PBE0-D3(BJ)//ωB97X-D3(BJ) gives the gas-phase reaction MoOCl4 + SiF(OSiH3)3 → Mo(OSi(OSiH3)3)Cl4F (second reactant: a molecular model of a fluoride; surface modeled: silica) (remark: not checked against measurements) a reaction enthalpy at 298 K of 45.5 kJ/mol. RPBE//r²SCAN+rVV10 predicts that the reaction N(surface) + 3/2 Cl2(g) → 3 Cl(surface) + 1/2 N2(g) on AlN(10-10), bare before modification, with each of 1.1 N per nm² replaced by 3 Cl (0.93 nm^2 surface supercell) (remark: not checked against measurements) has a mean reaction energy (from zero up to this coverage) of -6.20 eV. r²SCAN+rVV10 gives a pseudomorphic W overlayer on Pt(100) (2-monolayer film) a work function of 4.87 eV, a shortest distance from the first layer to substrate Pt of 2.68 Å, a Bader charge per atom of the first layer of 0.64 e, a magnitude of the top layer's Hirshfeld spin moment per atom of 0.00 μB and a top layer's d-band centre relative to the Fermi level of 0.05 eV. optB88-vdW//r²SCAN+rVV10 gives the reaction [C2H5S]* + Ru(tmm)(CO)3 → [C2H5S]Ru(tmm)(CO)2* + CO (Ru(tmm)(CO)3 = tricarbonyl(trimethylenemethane)ruthenium) at a full inhibitor layer of ethanethiol (bound by EtSH → C2H5S* + ½ H2; 5.0 per nm²) on bare TiN(100) (1.78 nm² cell) (remark: not checked against measurements; an unconfirmed saddle; other bonds change too) a transition-state energy (relative to the separated reactants) of 1.52 eV. DFT (LDA) gives TiO<sub>2</sub> in the rutile structure with Si occupying 1 of the Ti sites in 8 formula units (epitaxial (001) film, +2% in-plane biaxial strain, C2 symmetry) (remark: not checked against measurements) a strain energy relative to the stress-free cell of 26.4 meV per formula unit and a mean in-plane stress (positive if tensile) of 6.6 GPa. DFT-PBEsol predicts that beryllium incorporated on the nickel sublattice (Be<sub>Ni</sub>) in CsCl-type nickel monoaluminide (remark: not checked against measurements) has a relaxation volume of -0.1 Å³, a slope of the formation energy with tensile biaxial strain in the (001) plane of 1 meV/% and a slope of the formation energy with tensile strain under uniaxial stress along [100] of 0 meV/%. r²SCAN-D4//ωB97X-D3(BJ) gives the gas-phase dissociative ionization e⁻ + GeMe3F → GeMe3 + F⁺ + 2 e⁻ (remark: not checked against measurements) a thermochemical threshold energy at 0 K of 23.22 eV. B2GP-PLYP-D3(BJ)//ωB97X-D3(BJ) gives the gas-phase dissociative ionization e⁻ + HfCp(NH2)3 → HfCp(NH2)2⁺ + NH2 + 2 e⁻ (remark: not checked against measurements) a thermochemical threshold energy at 0 K of 9.89 eV.